DFT results

Task: estimate the DFT-r2SCAN result for an O atom (bonded to 3 Ga; 3.79 Å from the defect) at an O vacancy holding two H (charge 0; as two H on metals; the missing O was bonded to 2 Ga and 1 Zn; nearest metals Ga at 1.8 Å, Ga at 2.4 Å, Zn at 2.6 Å, Ga at 3.0 Å and Ga at 3.6 Å) in amorphous In-Ga-Zn oxide (In:Ga:Zn = 1:4:1) (remark: not checked against measurements; a learned potential made the glass; includes a lasting rearrangement of the glass; with the core hole its sign may differ).
Answer: initial-state O 1s core-level binding energy shift relative to the O average in the defect-free film 0.40 eV and change in the atom's initial-state O 1s binding energy on introducing the defect -0.37 eV

Q: What does DFT-r2SCAN give for an O atom (bonded to 2 Ga and 2 Zn; 3.48 Å from the defect) at interstitial H (charge -1; as a hydroxyl; nearest metals Zn at 2.4 Å, Ga at 2.4 Å, In at 2.7 Å, Zn at 2.8 Å and Zn at 2.8 Å) in amorphous multicomponent oxide with In, Ga and Zn cations in a mole ratio of 1:3:2 (remark: not checked against measurements; a learned potential made the glass; metals trap two of the electrons, and in HSE06 such forms are almost never as stable as charge +1; without the cell's charged background, about 0.2 eV higher per unit of positive charge; with the core hole its sign may differ)?
A: The initial-state O 1s core-level binding energy shift relative to the O average in the defect-free film is 0.46 eV and the change in the atom's initial-state O 1s binding energy on introducing the defect is 0.00 eV.

Q: What does DFT-r2SCAN give for an O atom (bonded to 1 Ga and 2 Zn; 2.90 Å from the defect) at an O vacancy holding two H (charge 0; as two H on metals; the missing O was bonded to 2 Ga and 1 Zn; nearest metals Ga at 1.7 Å, Ga at 1.9 Å, Zn at 2.0 Å, Ga at 3.0 Å and Ga at 3.2 Å) in gallium zinc oxide (amorphous, 5 Ga per 1 Zn) (remark: not checked against measurements; a learned potential made the glass; with the core hole its sign may differ)?
A: The initial-state O 1s core-level binding energy shift relative to the O average in the defect-free film is -0.70 eV and the change in the atom's initial-state O 1s binding energy on introducing the defect is -0.09 eV.

Q: What does DFT-r2SCAN give for an O atom (bonded to 1 In and 2 Ga; 2.65 Å from the defect) at an O vacancy holding one H (charge -1; as H on metal; the missing O was bonded to 2 In and 2 Ga; nearest metals Ga at 1.6 Å, Ga at 1.7 Å, In at 2.5 Å, In at 2.9 Å and In at 3.5 Å) in amorphous In-Ga-Zn oxide (In:Ga:Zn = 3:2:1) (remark: not checked against measurements; a learned potential made the glass; metals trap two of the electrons, and in HSE06 such forms are almost never as stable as charge +1; includes a lasting rearrangement of the glass; without the cell's charged background, about 0.2 eV higher per unit of positive charge; with the core hole its sign may differ)?
A: The initial-state O 1s core-level binding energy shift relative to the O average in the defect-free film is -0.18 eV and the change in the atom's initial-state O 1s binding energy on introducing the defect is -0.14 eV.

Task: estimate the DFT-r2SCAN result for an O atom (bonded to 1 Ga and 2 Zn; 2.71 Å from the defect) at an O vacancy with one H 2.1 Å away (charge +1; as H on metal; the missing O was bonded to 3 Ga; the metals nearest to the vacant site are Ga at 1.9 Å, Ga at 2.2 Å, Ga at 2.4 Å, Zn at 2.6 Å and Zn at 2.7 Å) in gallium zinc oxide (amorphous, 1 Ga per 2 Zn) (remark: not checked against measurements; a learned potential made the glass; without the cell's charged background, about 0.2 eV higher per unit of positive charge; with the core hole its sign may differ).
Answer: initial-state O 1s core-level binding energy shift relative to the O average in the defect-free film -0.32 eV and change in the atom's initial-state O 1s binding energy on introducing the defect 0.17 eV

Task: estimate the DFT-r2SCAN result for an O atom (bonded to 4 Ga; 2.83 Å from the defect) at an O vacancy holding one H (charge -1; as H on metal; the missing O was bonded to 1 In and 2 Ga; nearest metals Ga at 1.4 Å, Ga at 1.6 Å, In at 2.4 Å, Ga at 2.8 Å and Ga at 3.4 Å) in indium gallium oxide (amorphous, 1 In per 5 Ga) (remark: not checked against measurements; a learned potential made the glass; metals trap two of the electrons, and in HSE06 such forms are almost never as stable as charge +1; without the cell's charged background, about 0.2 eV higher per unit of positive charge; with the core hole its sign may differ).
Answer: initial-state O 1s core-level binding energy shift relative to the O average in the defect-free film -0.07 eV and change in the atom's initial-state O 1s binding energy on introducing the defect -0.10 eV

Task: estimate the DFT-r2SCAN result for an O atom (bonded to 2 Ga and 1 Zn; 3.21 Å from the defect) at an O vacancy (charge 0; the missing O was bonded to 3 Ga; nearest metals Ga at 1.3 Å, Ga at 1.8 Å, Ga at 2.9 Å, Zn at 3.4 Å and Ga at 3.5 Å) in gallium zinc oxide (amorphous, 2 Ga per 1 Zn) (remark: not checked against measurements; a learned potential made the glass; includes a lasting rearrangement of the glass; with the core hole its sign may differ).
Answer: initial-state O 1s core-level binding energy shift relative to the O average in the defect-free film 0.15 eV and change in the atom's initial-state O 1s binding energy on introducing the defect 0.35 eV

Q: What does DFT-r2SCAN give for an O atom (bonded to 3 Zn; 2.97 Å from the defect) at an O vacancy with one H 4.0 Å away (charge -1; as H on metal; the missing O was bonded to 2 Ga and 2 Zn; the metals nearest to the vacant site are Ga at 1.3 Å, Zn at 1.8 Å, Zn at 2.0 Å, Zn at 3.1 Å and Ga at 3.6 Å) in amorphous multicomponent oxide with In, Ga and Zn cations in a mole ratio of 1:3:6 (remark: not checked against measurements; a learned potential made the glass; metals trap two of the electrons, and in HSE06 such forms are almost never as stable as charge +1; includes a lasting rearrangement of the glass; without the cell's charged background, about 0.2 eV higher per unit of positive charge; with the core hole its sign may differ)?
A: The initial-state O 1s core-level binding energy shift relative to the O average in the defect-free film is -0.76 eV and the change in the atom's initial-state O 1s binding energy on introducing the defect is -0.07 eV.

Q: What does DFT-r2SCAN give for an O atom (bonded to 3 In and 1 Ga; to 4 In without the defect; 3.62 Å from the defect) at interstitial H (charge +1; as a hydroxyl; nearest metals In at 2.8 Å, Zn at 2.8 Å, In at 2.9 Å, Ga at 3.4 Å and In at 3.7 Å) in amorphous multicomponent oxide with In, Ga and Zn cations in a mole ratio of 10:1:1 (remark: not checked against measurements; a learned potential made the glass; includes a lasting rearrangement of the glass; without the cell's charged background, about 0.2 eV higher per unit of positive charge; with the core hole its sign may differ)?
A: The initial-state O 1s core-level binding energy shift relative to the O average in the defect-free film is -0.01 eV and the change in the atom's initial-state O 1s binding energy on introducing the defect is 0.67 eV.

Task: estimate the DFT-r2SCAN result for an O atom (bonded to 1 In, 2 Ga and 1 Zn; 2.47 Å from the defect) at an O vacancy with one H 2.6 Å away (charge -1; as H on metal; the missing O was bonded to 1 In, 1 Ga and 1 Zn; the metals nearest to the vacant site are In at 1.5 Å, Ga at 1.6 Å, Ga at 2.6 Å, Ga at 3.5 Å and Ga at 3.6 Å) in InGaZnO4 in the amorphous state (remark: not checked against measurements; a learned potential made the glass; the structure isn't a minimum in HSE06; metals trap two of the electrons, and in HSE06 such forms are almost never as stable as charge +1; without the cell's charged background, about 0.2 eV higher per unit of positive charge; with the core hole its sign may differ).
Answer: initial-state O 1s core-level binding energy shift relative to the O average in the defect-free film -0.17 eV and change in the atom's initial-state O 1s binding energy on introducing the defect 0.04 eV

Q: What does DFT-r2SCAN give for an O atom (neighbours Ga at 1.79 Å (which has 4 O), Ga at 1.88 Å (5 O), Ga at 1.99 Å (5 O); 1.44 Å from the defect) at an O vacancy (charge +2; the missing O was bonded to 3 Ga; nearest metals Ga at 1.6 Å, Ga at 2.1 Å, Ga at 2.2 Å, Ga at 3.1 Å and Ga at 3.3 Å) in amorphous Ga2O3 (remark: not checked against measurements; a learned potential made the glass; includes a lasting rearrangement of the glass; without the cell's charged background, about 0.2 eV higher per unit of positive charge; with the core hole its sign may differ)?
A: The initial-state O 1s core-level binding energy shift relative to the O average in the defect-free film is 0.28 eV and the change in the atom's initial-state O 1s binding energy on introducing the defect is 0.61 eV.

Task: estimate the DFT-r2SCAN result for an O atom (bonded to 1 In, 1 Ga and 2 Zn; 2.98 Å from the defect) at an O vacancy holding one H (charge -1; as H on metal; the missing O was bonded to 2 In and 2 Zn; nearest metals Zn at 1.9 Å, In at 2.1 Å, Zn at 2.7 Å, In at 3.0 Å and Ga at 3.2 Å) in amorphous multicomponent oxide with In, Ga and Zn cations in a mole ratio of 1:1:2 (remark: not checked against measurements; a learned potential made the glass; metals trap two of the electrons, and in HSE06 such forms are almost never as stable as charge +1; without the cell's charged background, about 0.2 eV higher per unit of positive charge; with the core hole its sign may differ).
Answer: initial-state O 1s core-level binding energy shift relative to the O average in the defect-free film 0.42 eV and change in the atom's initial-state O 1s binding energy on introducing the defect 0.12 eV

Task: estimate the DFT-r2SCAN result for an O atom (bonded to 2 In and 1 Ga; 3.54 Å from the defect) at an O vacancy holding two H (charge +2; as one H on metal and a hydroxyl; the missing O was bonded to 3 In and 1 Ga; nearest metals In at 2.0 Å, In at 2.2 Å, Ga at 2.4 Å, In at 2.8 Å and In at 3.8 Å) in amorphous In-Ga oxide (In:Ga = 1:1) (remark: not checked against measurements; a learned potential made the glass; without the cell's charged background, about 0.2 eV higher per unit of positive charge; with the core hole its sign may differ).
Answer: initial-state O 1s core-level binding energy shift relative to the O average in the defect-free film 0.10 eV and change in the atom's initial-state O 1s binding energy on introducing the defect 0.13 eV

Q: What does DFT-r2SCAN give for an O atom (bonded to 2 Ga; to 3 Ga without the defect; 1.53 Å from the defect) at interstitial H (charge +1; as a hydroxyl; nearest metals Ga at 2.3 Å, Ga at 2.5 Å, Ga at 2.5 Å, Ga at 2.9 Å and Zn at 3.0 Å) in amorphous multicomponent oxide with In, Ga and Zn cations in a mole ratio of 2:3:1 (remark: not checked against measurements; a learned potential made the glass; includes a lasting rearrangement of the glass; without the cell's charged background, about 0.2 eV higher per unit of positive charge; with the core hole its sign may differ)?
A: The initial-state O 1s core-level binding energy shift relative to the O average in the defect-free film is -0.05 eV and the change in the atom's initial-state O 1s binding energy on introducing the defect is -0.26 eV.

Task: estimate the DFT-r2SCAN result for an O atom (bonded to 2 In and 1 Ga; 3.98 Å from the defect) at interstitial H (charge -1; as H on metal; nearest metals In at 1.8 Å, In at 2.0 Å, In at 3.0 Å, In at 3.4 Å and Ga at 3.5 Å) in amorphous In-Ga oxide (In:Ga = 2:1) (remark: not checked against measurements; a learned potential made the glass; usually not the lowest form at this charge; includes a lasting rearrangement of the glass; without the cell's charged background, about 0.2 eV higher per unit of positive charge; with the core hole its sign may differ).
Answer: initial-state O 1s core-level binding energy shift relative to the O average in the defect-free film -0.19 eV and change in the atom's initial-state O 1s binding energy on introducing the defect -0.02 eV

Task: estimate the DFT-r2SCAN result for an O atom (bonded to 2 In and 1 Zn; 3.53 Å from the defect) at an O vacancy (charge +2; the missing O was bonded to 1 In and 3 Zn; nearest metals Zn at 2.1 Å, Zn at 2.3 Å, In at 2.6 Å, Zn at 2.9 Å and Zn at 2.9 Å) in indium zinc oxide (amorphous, 1 In per 2 Zn) (remark: not checked against measurements; a learned potential made the glass; without the cell's charged background, about 0.2 eV higher per unit of positive charge; with the core hole its sign may differ).
Answer: initial-state O 1s core-level binding energy shift relative to the O average in the defect-free film 0.06 eV and change in the atom's initial-state O 1s binding energy on introducing the defect 0.33 eV

Task: estimate the DFT-r2SCAN result for an O atom (bonded to 2 In and 1 Ga; 3.08 Å from the defect) at an O vacancy holding one H (charge +1; as H on metal; the missing O was bonded to 3 In; nearest metals In at 2.1 Å, In at 2.3 Å, In at 2.5 Å, In at 3.1 Å and In at 3.2 Å) in amorphous In-Ga-Zn oxide (In:Ga:Zn = 4:1:1) (remark: not checked against measurements; a learned potential made the glass; without the cell's charged background, about 0.2 eV higher per unit of positive charge; with the core hole its sign may differ).
Answer: initial-state O 1s core-level binding energy shift relative to the O average in the defect-free film 0.00 eV and change in the atom's initial-state O 1s binding energy on introducing the defect 0.18 eV

Task: estimate the DFT-r2SCAN result for an O atom (bonded to 1 In and 3 Ga; 2.87 Å from the defect) at an O vacancy holding one H (charge -1; as H on metal; the missing O was bonded to 1 In and 2 Ga; nearest metals Ga at 1.7 Å, Ga at 1.9 Å, In at 2.2 Å, In at 3.2 Å and Ga at 3.5 Å) in amorphous In-Ga oxide (In:Ga = 1:2) (remark: not checked against measurements; a learned potential made the glass; the structure isn't a minimum in HSE06; metals trap two of the electrons, and in HSE06 such forms are almost never as stable as charge +1; without the cell's charged background, about 0.2 eV higher per unit of positive charge; with the core hole its sign may differ).
Answer: initial-state O 1s core-level binding energy shift relative to the O average in the defect-free film -0.17 eV and change in the atom's initial-state O 1s binding energy on introducing the defect -0.19 eV

Task: estimate the DFT-r2SCAN result for an O atom (bonded to 2 In and 2 Zn; 3.62 Å from the defect) at an O vacancy (charge 0; the missing O was bonded to 2 In, 1 Ga and 1 Zn; nearest metals In at 1.7 Å, In at 1.9 Å, Zn at 2.6 Å, Ga at 3.2 Å and Ga at 3.3 Å) in amorphous In-Ga-Zn oxide (In:Ga:Zn = 5:1:3) (remark: not checked against measurements; a learned potential made the glass; with the core hole its sign may differ).
Answer: initial-state O 1s core-level binding energy shift relative to the O average in the defect-free film 0.09 eV and change in the atom's initial-state O 1s binding energy on introducing the defect -0.16 eV

Task: estimate the DFT-r2SCAN result for an O atom (bonded to 2 In and 1 Ga; 3.08 Å from the defect) at an O vacancy (charge +2; the missing O was bonded to 1 In and 3 Zn; nearest metals Zn at 1.8 Å, Zn at 2.0 Å, Zn at 2.2 Å, In at 2.4 Å and Ga at 3.5 Å) in amorphous multicomponent oxide with In, Ga and Zn cations in a mole ratio of 1:1:4 (remark: not checked against measurements; a learned potential made the glass; without the cell's charged background, about 0.2 eV higher per unit of positive charge; with the core hole its sign may differ).
Answer: initial-state O 1s core-level binding energy shift relative to the O average in the defect-free film -0.42 eV and change in the atom's initial-state O 1s binding energy on introducing the defect -0.01 eV

Q: What does DFT-r2SCAN give for an O atom (bonded to 1 In and 2 Ga; to 1 In, 2 Ga and 1 Zn without the defect; 2.00 Å from the defect) at an O vacancy (charge 0; the missing O was bonded to 2 Ga and 2 Zn; nearest metals Ga at 1.3 Å, Zn at 1.8 Å, Zn at 2.0 Å, Ga at 2.4 Å and Ga at 3.2 Å) in amorphous In-Ga-Zn oxide (In:Ga:Zn = 1:2:1) (remark: not checked against measurements; a learned potential made the glass; includes a lasting rearrangement of the glass; with the core hole its sign may differ)?
A: The initial-state O 1s core-level binding energy shift relative to the O average in the defect-free film is 0.19 eV and the change in the atom's initial-state O 1s binding energy on introducing the defect is 0.16 eV.

Task: estimate the DFT-r2SCAN result for an O atom (bonded to 3 In and 1 Zn; 2.86 Å from the defect) at an O vacancy holding two H (charge 0; as two H on metals; the missing O was bonded to 2 In and 2 Zn; nearest metals In at 2.2 Å, In at 2.2 Å, Zn at 2.4 Å, Zn at 3.1 Å and Zn at 3.1 Å) in amorphous multicomponent oxide with In, Ga and Zn cations in a mole ratio of 2:1:3 (remark: not checked against measurements; a learned potential made the glass; with the core hole its sign may differ).
Answer: initial-state O 1s core-level binding energy shift relative to the O average in the defect-free film -0.16 eV and change in the atom's initial-state O 1s binding energy on introducing the defect 0.01 eV

Q: What does DFT-r2SCAN give for an O atom (bonded to 3 In and 1 Zn; 2.62 Å from the defect) at interstitial H (charge -1; as a hydroxyl; nearest metals Zn at 2.3 Å, Zn at 2.4 Å, Zn at 2.7 Å, In at 2.7 Å and In at 3.0 Å) in amorphous In-Zn oxide (In:Zn = 2:1) (remark: not checked against measurements; a learned potential made the glass; it may ionize in a larger cell; metals trap two of the electrons, and in HSE06 such forms are almost never as stable as charge +1; without the cell's charged background, about 0.2 eV higher per unit of positive charge; with the core hole its sign may differ)?
A: The initial-state O 1s core-level binding energy shift relative to the O average in the defect-free film is 0.24 eV and the change in the atom's initial-state O 1s binding energy on introducing the defect is 0.03 eV.

Task: estimate the DFT-r2SCAN result for an O atom (neighbours Ga at 1.85 Å (which has 4 O), Ga at 1.89 Å (4 O), Ga at 1.98 Å (3 O); 3.07 Å from the defect) at an O vacancy (charge 0; the missing O was bonded to 1 Ga and 3 Zn; nearest metals Zn at 1.6 Å, Ga at 1.6 Å, Zn at 1.8 Å, Ga at 3.0 Å and Zn at 3.0 Å) in amorphous Ga-Zn oxide (Ga:Zn = 1:1) (remark: not checked against measurements; a learned potential made the glass; with the core hole its sign may differ).
Answer: initial-state O 1s core-level binding energy shift relative to the O average in the defect-free film 0.43 eV and change in the atom's initial-state O 1s binding energy on introducing the defect -0.25 eV